{"compound": "the gas-phase reaction WCp2H2 + NH3 → WCpH2(NH2) + CpH", "method": "PBE0-D3(BJ)", "remark": "not checked against measurements", "heat of reaction at 298 K (ΔH, negative if exothermic) [kJ mol⁻¹]": 202.8, "molar reaction entropy Δ_rS_m at 298 K and 1 bar [J/(mol K)]": 58}